Calculated properties

[r2SCAN meta-GGA] amorphous InGaO_x (In/Ga = 1/5), O atom (bonded to 3 Ga; 3.66 Å from the defect) at interstitial H (charge +1; as a hydroxyl; nearest metals Ga at 2.3 Å, Ga at 2.5 Å, Ga at 2.7 Å, In at 2.9 Å and In at 3.1 Å) (remark: not checked against measurements; a learned potential made the glass; without the cell's charged background, about 0.2 eV higher per unit of positive charge; with the core hole its sign may differ): initial-state oxygen 1s core-electron binding energy minus its mean value in the film without defects = -0.03 eV, defect-induced initial-state shift in the O 1s binding energy of the same atom = 0.21 eV
[r2SCAN meta-GGA] amorphous GaZnO_x (Ga/Zn = 2/1), O atom (bonded to 3 Ga; 3.19 Å from the defect) at an O vacancy holding one H (charge +1; as H on metal; the missing O was bonded to 2 Ga and 1 Zn; nearest metals Ga at 1.7 Å, Zn at 1.8 Å, Ga at 3.0 Å, Zn at 3.3 Å and Ga at 3.5 Å) (remark: not checked against measurements; a learned potential made the glass; without the cell's charged background, about 0.2 eV higher per unit of positive charge; with the core hole its sign may differ): initial-state oxygen 1s core-electron binding energy minus its mean value in the film without defects = -0.15 eV, defect-induced initial-state shift in the O 1s binding energy of the same atom = -0.12 eV
[r2SCAN meta-GGA] amorphous In-Ga-Zn oxide (In:Ga:Zn = 3:1:1), O atom (bonded to 2 In, 1 Ga and 1 Zn; to 2 In and 1 Ga without the defect; 3.87 Å from the defect) at interstitial H (charge +1; as a hydroxyl; nearest metals Zn at 2.3 Å, In at 2.6 Å, In at 2.6 Å, In at 2.6 Å and In at 3.0 Å) (remark: not checked against measurements; a learned potential made the glass; the structure isn't a minimum in HSE06; includes a lasting rearrangement of the glass; without the cell's charged background, about 0.2 eV higher per unit of positive charge; with the core hole its sign may differ): initial-state oxygen 1s core-electron binding energy minus its mean value in the film without defects = -0.02 eV, defect-induced initial-state shift in the O 1s binding energy of the same atom = 0.32 eV